First-principles data

Task: estimate the r2SCAN+rVV10 result for the reaction Ti-O + H2 → Ti-H + H-O of one molecule with one Ti-O bond in amorphous TiO2 network (post-reaction structure for one scissile bond (1.83 Å, chosen for a low TS), attacked Ti center bound to 6 O, leaving-group O to 2 Ti at 146° to the scissile bond) (remark: a learned potential made the glass; other bonds change too; reducing the cations instead may be far more favourable; the attacked bond doesn't fully break).
Answer: distance from the attacked Ti to the leaving O 1.99 Å, distance from the attacked Ti to the molecule's attacking H 1.88 Å, distance from the molecule's attacking H to the transferred H 2.70 Å and distance from the leaving O to the transferred H 1.02 Å

Q: What does r2SCAN+rVV10 give for the reaction Ti-O + H2O → Ti-OH + H-O of one molecule with one Ti-O bond in amorphous TiSi2O6 network (at one 1.79 Å bond picked as typical, with the attacked Ti bonded to 4 O, and the leaving O to 1 Si and 1 Ti at an angle of 165° to the bond, with the molecule beside it, before it reacts) (remark: a learned potential made the glass; other bonds change too)?
A: The distance from the attacked Ti to the leaving O is 1.81 Å, the distance from the attacked Ti to the molecule's O is 2.20 Å, the distance from the molecule's O to the transferred H is 0.98 Å and the distance from the leaving O to the transferred H is 2.70 Å.

Task: estimate the r2SCAN+rVV10 result for the reaction Ti-O + H2O → Ti-OH + H-O of one molecule with one Ti-O bond in amorphous SrTiO3 network (at one 1.83 Å bond picked as typical, with the attacked Ti bonded to 5 O, and the leaving O to 2 Ti and 2 Sr at angles of 90°, 94° and 129° to the bond, in the product) (remark: a learned potential made the glass; other bonds change too; the attacked bond doesn't fully break).
Answer: distance from the attacked Ti to the leaving O 2.10 Å, distance from the attacked Ti to the molecule's O 2.00 Å, distance from the molecule's O to the transferred H 3.71 Å and distance from the leaving O to the transferred H 1.03 Å